First-principles data

## AgHfSc (Pnma), (001) surface, 12.0 Å thick layer
hybrid DFT (HSE06) results
electronic density of states near the Fermi level (within about 0.2 eV): 0.946 states/eV per atom

## Al₂PdCaGe (Fmm2)
PET-MAD-S 1.6 (machine-learned potential) results
Voigt–Reuss–Hill shear modulus: 41.54 GPa
Hill Young's modulus EH: 106.2 GPa
ν_VRH: 0.278
polycrystalline longitudinal sound velocity: 5.333 km s⁻¹
transverse elastic wave velocity in the polycrystal: 2.958 km s⁻¹
Debye temperature derived from elastic moduli: 366.9 K

## AlGa₂N₃ (Pm), Mg_Al (site 2 of 2), 1-in-8 replacement
DFT (r2SCAN) results
unit-cell parameter a: 5.470 angstrom
lattice parameter b: 3.160 angstrom
unit cell dimension c: 7.738 angstrom
average distance from the dopant site to its 4 nearest neighbors: 2.043 angstrom
relative change in mean atomic volume: 0.877 %

## SnLa₂CaN (P4/mmm), Vac_Sn⁰, 30-atom cell, chemical potentials of the pure elements
DFT (r2SCAN) results
ΔEf: 4.28 eV

## Al₂InBP₄ (R3m), Si_Al (site 1 of 2), 1-in-8 replacement
DFT (r2SCAN) results
unit-cell parameter a: 3.778 angstrom
unit cell dimension c: 37.68 angstrom
average distance from the dopant site to its 4 nearest neighbors: 2.271 angstrom
relative change in mean atomic volume: -0.968 %

## Bi₄Y₅S (I4/m), (110) surface, 20.4 Å thick layer
DFT (LDA) results
workfunction: 4.18 eV

## Fe6PtPdNi4 (P4mm)
DFT (PBEsol) results
unit-cell parameter a: 2.565 angstrom
unit cell dimension c: 21.33 angstrom

## MgFe4Sn6 (I-42m), (100) surface, 9.8 Å film
optB88-vdW results
remark: doubtful: it includes the strain energy of another functional's geometry
surface energy σ: 0.98 J/m²